When Rh(CH2CHCH2)(CO)2 on CH2CHCH2/Rh(211) at a precoverage of 1.9 CH2CHCH2/nm² (A = 1.07 nm²) is calculated with r2SCAN+rVV10//rev-vdW-DF2 (remark: the same calculation in rev-vdW-DF2 missed its lab check on clean surfaces; the layer rearranges into a higher form than its reference, and a lower one may exist; the slab's lower magnetic state isn't used), the adsorption energy (negative values indicate binding) is -4.09 eV and the weakening of adsorption relative to the clean surface (positive if weaker) is 0.82 eV. We ran optB88-vdW//rev-vdW-DF2 on Si2Cl6 adsorbed on Ni-terminated δ-Ni2Si(100) (axes b < a < c) precovered with 1.9 PF3 per nm² (1.05 nm² cell) (remark: the same calculation in rev-vdW-DF2 missed its lab check on clean surfaces) and found that its adsorption energy (negative values indicate binding) is -1.32 eV and its weakening of adsorption relative to the clean surface (positive if weaker) is -0.13 eV. When CH3 adsorbed on Cl-precovered (10.0 nm⁻²) Al-terminated Al3Ti(110) (A = 1.4 nm²) is calculated with RPBE//rev-vdW-DF2 (remark: the same calculation in rev-vdW-DF2 missed its lab check on clean surfaces; the surface itself rearranges; the layer rearranges into a lower form than its reference; an adsorbed state may be short-lived; may include a further rebuilding of the surface), the adsorption energy (negative values indicate binding) is -0.54 eV and the weakening of adsorption relative to the clean surface (positive if weaker) is 1.07 eV. When SiMe3(NMe2) adsorbed on β-Si3N4(0001) with 6.0 Si-H and 6.0 NH per nm² (coverage 0.67 per nm², intact) is calculated with RPBE-D3//r2SCAN+rVV10 (remark: not checked against measurements), the E_ads (negative for stable adsorption) is -0.62 eV. We ran ωB97M-V//r2SCAN+rVV10 on CoCp2 adsorbed on bare β-Ga2O3(010) (coverage 0.73 per nm², intact) (remark: not checked against measurements; the surface is metastable, as it has a lower form; at best metastable, as a reacted form is lower in r2SCAN+rVV10) and found that its E_ads (negative for stable adsorption) is -1.36 eV. When CH3CH2CH2CH3 adsorbed on the Ir (100) facet is calculated with r2SCAN+rVV10//rev-vdW-DF2 (remark: the same calculation in rev-vdW-DF2 missed its lab check), the adsorption energy (negative values indicate binding) is -0.72 eV and the formation energy relative to CH4(g) and H2(g) is 1.49 eV. We ran rev-vdW-DF2//r2SCAN+rVV10 on WCl5 on fully dehydroxylated α-quartz SiO2(0001), closed by siloxane bridges (non-dissociative adsorption, θ = 0.70 nm⁻²) (remark: not checked against measurements) and found that its E_ads (negative for stable adsorption) is -0.36 eV. When CH3CHCH2 adsorbed on Al/Co-terminated CoAl(110) precovered with 6.6 AlCl per nm² (0.91 nm² cell) is calculated with r2SCAN+rVV10//rev-vdW-DF2 (remark: the same calculation in rev-vdW-DF2 missed its lab check on clean surfaces; the slab's lower magnetic state isn't used), the adsorption energy (negative values indicate binding) is -0.70 eV and the weakening of adsorption relative to the clean surface (positive if weaker) is 0.97 eV.